DFT results

According to r2SCAN with HSE06's opening, an a-SiO2/largely crystalline HfO2 stack with a dipole layer of 75% Y/25% B oxide (remark: a learned potential made the glass) has a calculated VBM-to-CBM gap of the slab of 5.013 eV.

According to r2SCAN with HSE06 band edges, Ta2C on N-terminated diamond(111) (remark: this method failed its lab check) has an electron injection barrier of 3.45 eV and a hole injection barrier of 1.84 eV.

At the r2SCAN+rVV10 level, Pm-3m RbAu(110) on R-3m KSmS2(10-14) shows an interfacial work of separation of 0.48 J m⁻², a shortest interatomic distance across the interface of 3.09 Å and an interfacial dipole of -0.85 eV.

According to HSE06+SOC, the In0.1875Al0.625Ga0.1875As/AlGaAs (62.5% Al) heterojunction on a (001) AlP0.625Sb0.375 substrate has a band offset CBM(second layer) − CBM(first layer) of -0.011 eV, a band offset VBM(first layer) − VBM(second layer) of -0.029 eV, a calculated Eg(first layer) of 1.903 eV and a calculated Eg(second layer) of 1.863 eV.